Relaxed structures from a DFT study of BH3 adsorbed on Mo(321) precovered with 1.8 acac per nm²

They can include metastable forms and reference structures, such as a clean host or a free molecule. Learned potentials proposed many of the starting structures, and made any amorphous part.

A slab (BC15H24Mo99O6), relaxed in rev-vdW-DF2 with the first 45 atoms held:
145
Lattice="13.6343 0 0 -5.9991 12.2436 0 0 0 27.5" pbc="T T F"
Mo 0 0 6
Mo 2.363 1.36 6
Mo 4.727 2.721 6
Mo 7.09 4.081 6
Mo 9.453 5.442 6
Mo -1.818 6.802 6
Mo 0.545 8.162 6
Mo 2.909 9.523 6
Mo 5.272 10.883 6
Mo 9.271 0.291 6.841
Mo 11.635 1.652 6.841
Mo 0.364 3.012 6.841
Mo 2.727 4.373 6.841
Mo 5.09 5.733 6.841
Mo 7.453 7.093 6.841
Mo -3.818 8.454 6.841
Mo -1.454 9.814 6.841
Mo 0.909 11.175 6.841
Mo 4.908 0.583 7.683
Mo 7.272 1.943 7.683
Mo 9.635 3.304 7.683
Mo -1.636 4.664 7.683
Mo 0.727 6.025 7.683
Mo 3.09 7.385 7.683
Mo 5.454 8.745 7.683
Mo 7.817 10.106 7.683
Mo -3.454 11.466 7.683
Mo 0.545 0.875 8.525
Mo 2.909 2.235 8.525
Mo 5.272 3.595 8.525
Mo 7.635 4.956 8.525
Mo 9.998 6.316 8.525
Mo -1.272 7.677 8.525
Mo 1.091 9.037 8.525
Mo 3.454 10.397 8.525
Mo 5.817 11.758 8.525
Mo 9.817 1.166 9.366
Mo 12.18 2.526 9.366
Mo 0.909 3.887 9.366
Mo 3.272 5.247 9.366
Mo 5.636 6.608 9.366
Mo 7.999 7.968 9.366
Mo -3.272 9.328 9.366
Mo -0.909 10.689 9.366
Mo 1.454 12.049 9.366
Mo 3.096 0.108 10.219
Mo 5.452 1.471 10.218
Mo 7.811 2.836 10.22
Mo 10.176 4.19 10.22
Mo -1.094 5.556 10.218
Mo 1.278 6.9 10.217
Mo 3.638 8.283 10.216
Mo 5.991 9.641 10.203
Mo -5.283 11 10.216
Mo 3.492 3.13 11.043
Mo 5.836 4.485 11.028
Mo -0.706 8.574 11.037
Mo 1.649 9.916 11.025
Mo 12.377 0.437 11.062
Mo 1.11 1.786 11.068
Mo 8.196 5.868 11.077
Mo -3.064 7.216 11.069
Mo 4.013 11.308 11.082
Mo 7.986 0.687 11.881
Mo 10.356 2.058 11.892
Mo -0.924 3.452 11.912
Mo 1.463 4.757 11.852
Mo 3.824 6.125 11.914
Mo 6.184 7.514 11.922
Mo 8.552 8.893 11.883
Mo -2.717 10.201 11.868
Mo -0.361 11.571 11.916
Mo 1.814 7.746 12.743
Mo 3.651 0.993 12.771
Mo 6.051 2.334 12.768
Mo 8.389 3.683 12.789
Mo 10.719 5.034 12.775
Mo -0.509 6.435 12.778
Mo 4.175 9.151 12.78
Mo 6.559 10.497 12.771
Mo -4.682 11.885 12.76
Mo 12.9 1.26 13.513
Mo 1.595 2.655 13.452
Mo 6.368 5.318 13.549
Mo 8.732 6.732 13.476
Mo -2.592 8.055 13.459
Mo 2.154 10.761 13.538
Mo 4.477 12.193 13.479
Mo 3.994 4.049 13.57
Mo -0.213 9.478 13.566
Mo 6.126 0.3 14.283
Mo -0.296 4.316 14.27
Mo 1.99 5.602 14.345
Mo 4.277 7.107 14.277
Mo 6.73 8.195 14.286
Mo -4.527 9.798 14.259
Mo -2.193 11.046 14.339
Mo 8.602 1.462 14.381
Mo 10.882 2.934 14.38
H 6.251 10.906 14.6
B 7.494 11.512 14.677
H 13.229 0.39 15.264
C 5.262 4.714 15.619
C 1.064 10.104 15.614
H 8.116 10.89 15.619
O 7.574 0.258 15.848
C 3.781 4.795 15.81
C 6.245 5.801 15.77
O 5.765 7.126 15.838
C -0.411 10.207 15.811
C 2.059 11.176 15.764
O -1.596 3.882 15.901
O 3.224 6.105 15.928
H 1.453 9.136 15.949
O -0.948 11.525 15.909
O 9.635 2.503 15.996
H 5.661 3.758 15.979
H 7.885 4.583 16.455
H 3.657 9.913 16.491
H 4.038 11.652 16.514
H 8.19 6.33 16.556
H 3.6 2.825 16.686
C 7.422 5.551 16.686
H -0.646 8.25 16.682
C 3.237 10.912 16.676
H 2.135 3.818 16.825
C 3.235 3.848 16.862
H -2.068 9.303 16.875
C -0.968 9.284 16.878
C -1.846 4.133 17.169
C 9.661 2.809 17.277
H -0.736 5.946 17.263
H 7.574 2.46 17.608
H 7.095 5.554 17.744
H 2.919 10.969 17.736
C 10.672 3.607 17.823
C -0.858 5.018 17.849
H 3.547 4.175 17.872
H 0.133 4.534 17.878
H -0.609 9.59 17.878
C 8.54 2.272 18.103
H 8.622 1.178 18.197
H 10.576 3.848 18.881
H -1.166 5.267 18.871
H 8.534 2.72 19.105

A slab (BC15H24Mo99O6), relaxed in rev-vdW-DF2 with the first 45 atoms held:
145
Lattice="13.6343 0 0 -5.9991 12.2436 0 0 0 27.5" pbc="T T F"
Mo 0 0 6
Mo 2.363 1.36 6
Mo 4.727 2.721 6
Mo 7.09 4.081 6
Mo 9.453 5.442 6
Mo -1.818 6.802 6
Mo 0.545 8.162 6
Mo 2.909 9.523 6
Mo 5.272 10.883 6
Mo 9.271 0.291 6.841
Mo 11.635 1.652 6.841
Mo 0.364 3.012 6.841
Mo 2.727 4.373 6.841
Mo 5.09 5.733 6.841
Mo 7.453 7.093 6.841
Mo -3.818 8.454 6.841
Mo -1.454 9.814 6.841
Mo 0.909 11.175 6.841
Mo 4.908 0.583 7.683
Mo 7.272 1.943 7.683
Mo 9.635 3.304 7.683
Mo -1.636 4.664 7.683
Mo 0.727 6.025 7.683
Mo 3.09 7.385 7.683
Mo 5.454 8.745 7.683
Mo 7.817 10.106 7.683
Mo -3.454 11.466 7.683
Mo 0.545 0.875 8.525
Mo 2.909 2.235 8.525
Mo 5.272 3.595 8.525
Mo 7.635 4.956 8.525
Mo 9.998 6.316 8.525
Mo -1.272 7.677 8.525
Mo 1.091 9.037 8.525
Mo 3.454 10.397 8.525
Mo 5.817 11.758 8.525
Mo 9.817 1.166 9.366
Mo 12.18 2.526 9.366
Mo 0.909 3.887 9.366
Mo 3.272 5.247 9.366
Mo 5.636 6.608 9.366
Mo 7.999 7.968 9.366
Mo -3.272 9.328 9.366
Mo -0.909 10.689 9.366
Mo 1.454 12.049 9.366
Mo 3.085 0.118 10.21
Mo 5.447 1.475 10.223
Mo 7.82 2.833 10.221
Mo 10.189 4.188 10.218
Mo -1.09 5.548 10.218
Mo 1.269 6.922 10.216
Mo 3.635 8.284 10.222
Mo 5.994 9.643 10.219
Mo -5.268 10.988 10.223
Mo 12.385 0.414 11.049
Mo 1.11 1.762 11.028
Mo 5.843 4.497 11.049
Mo -3.06 7.213 11.039
Mo -0.717 8.561 11.024
Mo 3.477 3.147 11.077
Mo 8.202 5.857 11.075
Mo 1.648 9.948 11.08
Mo 4.018 11.309 11.077
Mo 7.973 0.701 11.869
Mo 10.362 2.042 11.894
Mo -0.904 3.406 11.911
Mo 1.461 4.785 11.918
Mo 3.834 6.141 11.885
Mo 6.174 7.518 11.907
Mo 8.539 8.841 11.87
Mo -2.717 10.211 11.914
Mo -0.377 11.566 11.879
Mo -0.519 6.423 12.749
Mo -4.72 11.834 12.747
Mo 3.671 0.985 12.794
Mo 6.034 2.328 12.763
Mo 8.385 3.674 12.751
Mo 10.737 5.066 12.778
Mo 1.82 7.801 12.781
Mo 4.213 9.152 12.778
Mo 6.582 10.55 12.771
Mo 8.715 6.712 13.448
Mo 1.639 2.577 13.535
Mo 4.008 3.98 13.464
Mo 6.349 5.335 13.523
Mo 2.17 10.826 13.466
Mo 4.475 12.191 13.464
Mo 12.891 1.343 13.588
Mo -2.557 8.117 13.569
Mo -0.191 9.405 13.552
Mo -0.436 4.363 14.279
Mo 2.029 5.555 14.278
Mo 4.233 6.969 14.265
Mo 6.797 8.346 14.256
Mo -4.556 9.697 14.328
Mo -2.227 11.204 14.283
Mo 6.204 0.101 14.35
Mo 8.509 1.575 14.385
Mo 10.902 2.969 14.371
B 6.108 6.502 15.529
C 0.604 1.97 15.608
H 6.611 5.351 15.625
C -1.302 8.775 15.61
C 1.587 3.071 15.737
C -0.864 2.057 15.835
O 1.096 4.396 15.796
C -2.776 8.886 15.813
C -0.302 9.848 15.761
O 9.447 2.683 15.903
O -1.387 3.369 15.936
O -3.319 10.203 15.896
O -0.795 11.17 15.852
H 1.019 1.016 15.952
O 7.217 1.135 15.971
H -0.919 7.811 15.962
H 4.946 6.504 16.07
H 6.816 7.4 16.081
H 3.156 1.828 16.52
H 3.559 3.567 16.492
H 1.29 8.59 16.506
H 1.664 10.327 16.539
H 12.609 0.098 16.723
C 2.751 2.838 16.672
C 0.863 9.586 16.691
H -2.935 6.966 16.764
H 11.139 1.079 16.898
C 12.237 1.117 16.901
H 9.754 5.095 16.898
H 9.206 7.939 16.86
C -3.328 7.983 16.896
C 9.041 3.124 17.076
C 7.071 1.6 17.194
H 4.996 1.137 17.395
C 9.797 4.274 17.636
C 7.928 2.572 17.711
H 2.42 2.94 17.724
H 0.527 9.641 17.745
H 10.863 4.027 17.759
H 12.577 1.447 17.901
H -3.024 8.355 17.892
C 5.925 1.059 17.979
H 0.069 12.229 18.178
H 9.37 4.617 18.585
H 7.689 2.959 18.701
H 5.811 1.593 18.93

A slab (BC15H24Mo99O6), relaxed in rev-vdW-DF2 with the first 45 atoms held:
145
Lattice="13.6343 0 0 -5.9991 12.2436 0 0 0 27.5" pbc="T T F"
Mo 0 0 6
Mo 2.363 1.36 6
Mo 4.727 2.721 6
Mo 7.09 4.081 6
Mo 9.453 5.442 6
Mo -1.818 6.802 6
Mo 0.545 8.162 6
Mo 2.909 9.523 6
Mo 5.272 10.883 6
Mo 9.271 0.291 6.841
Mo 11.635 1.652 6.841
Mo 0.364 3.012 6.841
Mo 2.727 4.373 6.841
Mo 5.09 5.733 6.841
Mo 7.453 7.093 6.841
Mo -3.818 8.454 6.841
Mo -1.454 9.814 6.841
Mo 0.909 11.175 6.841
Mo 4.908 0.583 7.683
Mo 7.272 1.943 7.683
Mo 9.635 3.304 7.683
Mo -1.636 4.664 7.683
Mo 0.727 6.025 7.683
Mo 3.09 7.385 7.683
Mo 5.454 8.745 7.683
Mo 7.817 10.106 7.683
Mo -3.454 11.466 7.683
Mo 0.545 0.875 8.525
Mo 2.909 2.235 8.525
Mo 5.272 3.595 8.525
Mo 7.635 4.956 8.525
Mo 9.998 6.316 8.525
Mo -1.272 7.677 8.525
Mo 1.091 9.037 8.525
Mo 3.454 10.397 8.525
Mo 5.817 11.758 8.525
Mo 9.817 1.166 9.366
Mo 12.18 2.526 9.366
Mo 0.909 3.887 9.366
Mo 3.272 5.247 9.366
Mo 5.636 6.608 9.366
Mo 7.999 7.968 9.366
Mo -3.272 9.328 9.366
Mo -0.909 10.689 9.366
Mo 1.454 12.049 9.366
Mo 3.09 0.105 10.221
Mo 5.449 1.476 10.215
Mo 7.822 2.822 10.214
Mo 10.182 4.198 10.214
Mo -1.09 5.564 10.231
Mo 1.269 6.916 10.193
Mo 3.638 8.269 10.226
Mo 5.993 9.63 10.229
Mo -5.279 10.998 10.22
Mo 12.38 0.4 11.027
Mo 5.843 4.489 11.046
Mo 8.195 5.839 11.024
Mo 1.11 1.78 11.07
Mo 3.483 3.14 11.071
Mo -3.082 7.227 11.071
Mo -0.71 8.596 11.081
Mo 1.662 9.95 11.052
Mo 4.023 11.299 11.05
Mo 8.002 0.706 11.842
Mo 10.369 2.047 11.912
Mo -0.898 3.414 11.919
Mo 1.467 4.808 11.892
Mo 3.832 6.136 11.88
Mo 6.184 7.485 11.932
Mo 8.532 8.844 11.886
Mo -2.748 10.22 11.88
Mo -0.361 11.593 11.923
Mo 8.367 3.674 12.745
Mo 1.825 7.787 12.743
Mo 3.64 0.957 12.765
Mo 6.042 2.347 12.782
Mo 10.724 5.073 12.788
Mo -0.534 6.403 12.765
Mo 4.197 9.169 12.788
Mo 6.588 10.498 12.77
Mo -4.697 11.839 12.789
Mo 12.929 1.232 13.544
Mo 1.642 2.613 13.475
Mo 3.947 3.983 13.482
Mo 8.71 6.683 13.538
Mo -2.559 8.088 13.466
Mo -0.282 9.427 13.488
Mo 2.153 10.811 13.49
Mo 6.34 5.379 13.555
Mo 4.548 12.241 13.578
Mo 1.998 5.538 14.226
Mo 6.243 0.24 14.271
Mo 8.542 1.526 14.348
Mo 10.831 3.033 14.269
Mo -0.332 4.178 14.271
Mo 4.293 7.087 14.348
Mo 6.696 8.467 14.301
Mo -4.502 9.624 14.369
Mo -2.199 11.077 14.385
H 1.368 8.247 14.532
B 2.653 8.819 14.662
H 2.388 9.944 15.238
C 11.82 0.665 15.612
C 7.628 6.003 15.579
H 3.162 8.169 15.633
C 10.34 0.748 15.825
C -0.824 1.753 15.754
O -1.307 3.078 15.815
C 6.155 6.116 15.789
C 8.623 7.083 15.751
O 9.778 2.055 15.926
H 8.019 5.035 15.911
O 5.644 7.428 15.899
O 8.138 8.407 15.857
O -1.057 12.031 15.902
O -3.455 10.652 15.992
H 6.22 11.955 15.978
H 0.806 0.538 16.471
H 10.207 5.808 16.488
H -3.039 7.544 16.526
H 1.113 2.286 16.551
C 0.343 1.51 16.684
H 5.909 4.158 16.656
C 9.789 6.807 16.675
H 4.19 11.04 16.744
H 4.498 5.222 16.863
C 5.598 5.193 16.857
H 2.718 12.024 16.887
C 3.818 12.063 16.903
C 4.686 0.045 17.169
H 5.752 1.884 17.282
C -3.44 10.966 17.271
H 8.102 10.645 17.593
H 0.005 1.528 17.739
H 9.456 6.859 17.73
H 6.672 0.481 17.837
C 5.668 0.939 17.846
C -2.431 11.764 17.82
H 10.146 0.171 17.898
H 5.969 5.494 17.855
C -4.571 10.44 18.09
H -4.506 9.344 18.176
H 5.38 1.155 18.881
H -2.533 12.011 18.876
H -4.572 10.881 19.094

A slab (BC15H24Mo99O6), relaxed in rev-vdW-DF2 with the first 45 atoms held:
145
Lattice="13.6343 0 0 -5.9991 12.2436 0 0 0 27.5" pbc="T T F"
Mo 0 0 6
Mo 2.363 1.36 6
Mo 4.727 2.721 6
Mo 7.09 4.081 6
Mo 9.453 5.442 6
Mo -1.818 6.802 6
Mo 0.545 8.162 6
Mo 2.909 9.523 6
Mo 5.272 10.883 6
Mo 9.271 0.291 6.841
Mo 11.635 1.652 6.841
Mo 0.364 3.012 6.841
Mo 2.727 4.373 6.841
Mo 5.09 5.733 6.841
Mo 7.453 7.093 6.841
Mo -3.818 8.454 6.841
Mo -1.454 9.814 6.841
Mo 0.909 11.175 6.841
Mo 4.908 0.583 7.683
Mo 7.272 1.943 7.683
Mo 9.635 3.304 7.683
Mo -1.636 4.664 7.683
Mo 0.727 6.025 7.683
Mo 3.09 7.385 7.683
Mo 5.454 8.745 7.683
Mo 7.817 10.106 7.683
Mo -3.454 11.466 7.683
Mo 0.545 0.875 8.525
Mo 2.909 2.235 8.525
Mo 5.272 3.595 8.525
Mo 7.635 4.956 8.525
Mo 9.998 6.316 8.525
Mo -1.272 7.677 8.525
Mo 1.091 9.037 8.525
Mo 3.454 10.397 8.525
Mo 5.817 11.758 8.525
Mo 9.817 1.166 9.366
Mo 12.18 2.526 9.366
Mo 0.909 3.887 9.366
Mo 3.272 5.247 9.366
Mo 5.636 6.608 9.366
Mo 7.999 7.968 9.366
Mo -3.272 9.328 9.366
Mo -0.909 10.689 9.366
Mo 1.454 12.049 9.366
Mo 3.091 0.112 10.223
Mo 5.462 1.471 10.218
Mo 7.82 2.829 10.22
Mo 10.178 4.203 10.221
Mo -1.089 5.561 10.221
Mo 1.269 6.923 10.215
Mo 3.642 8.267 10.22
Mo 5.995 9.638 10.21
Mo -5.28 10.996 10.223
Mo 1.101 1.774 11.041
Mo 5.844 4.492 11.047
Mo 8.192 5.84 11.028
Mo 1.661 9.937 11.047
Mo 4.019 11.287 11.027
Mo 12.38 0.428 11.071
Mo 3.466 3.132 11.066
Mo -3.078 7.224 11.083
Mo -0.71 8.587 11.077
Mo 8.006 0.69 11.907
Mo 10.376 2.069 11.924
Mo -0.886 3.438 11.904
Mo 1.471 4.804 11.896
Mo 3.808 6.123 11.881
Mo 6.187 7.487 11.92
Mo 8.532 8.844 11.88
Mo -2.755 10.219 11.868
Mo -0.366 11.57 11.892
Mo 3.661 0.945 12.738
Mo 4.183 9.115 12.742
Mo 6.006 2.346 12.78
Mo 8.386 3.707 12.755
Mo 10.74 5.083 12.792
Mo -0.512 6.43 12.781
Mo 1.834 7.849 12.756
Mo 6.577 10.508 12.788
Mo -4.697 11.851 12.761
Mo 12.91 1.244 13.479
Mo 1.587 2.6 13.502
Mo 4.004 3.978 13.496
Mo -2.555 8.107 13.466
Mo -0.253 9.471 13.462
Mo 4.553 12.102 13.533
Mo 6.346 5.409 13.584
Mo 8.717 6.688 13.556
Mo 2.169 10.87 13.58
Mo -0.45 4.247 14.24
Mo 8.476 1.647 14.274
Mo 10.972 2.848 14.28
Mo 2.028 5.659 14.26
Mo 4.309 6.989 14.329
Mo 6.678 8.492 14.278
Mo 6.183 0.25 14.368
Mo -4.523 9.631 14.351
Mo -2.218 11.109 14.384
B 2.571 3.647 15.302
H 3.834 3.489 15.422
H 1.977 2.563 15.566
C 7.593 6.073 15.603
C 3.508 11.489 15.599
C 10.499 0.336 15.735
O 10.023 1.667 15.775
C 6.119 6.192 15.823
C 8.599 7.144 15.761
C 2.041 11.584 15.83
O 7.527 0.655 15.933
O 5.575 7.511 15.875
O 8.105 8.465 15.854
H 3.917 10.532 15.942
O -1.275 12.229 15.896
H 2.175 4.601 16.042
H 7.97 5.109 15.963
O -3.505 10.672 15.97
H 12.467 0.809 16.515
H 10.18 5.881 16.519
H 6.04 11.321 16.546
H -3.075 7.617 16.558
C 11.647 0.093 16.688
C 9.755 6.878 16.701
H 1.871 9.625 16.716
H 5.949 4.308 16.855
H 0.408 10.614 16.897
C 1.506 10.646 16.897
H 5.286 2.282 16.977
H 4.491 5.327 16.973
C 5.591 5.341 16.958
C 4.351 0.388 17.093
C -3.643 11.134 17.195
H 7.91 10.709 17.4
H 11.301 0.204 17.734
C 5.17 1.467 17.711
C -2.768 12.086 17.721
H 9.41 6.932 17.753
H 6.187 1.111 17.937
H 5.948 5.746 17.923
H 1.851 10.973 17.897
C -4.795 10.604 17.979
H 8.961 9.525 18.161
H 4.698 1.855 18.621
H 3.008 0.209 18.723
H -4.896 11.127 18.937
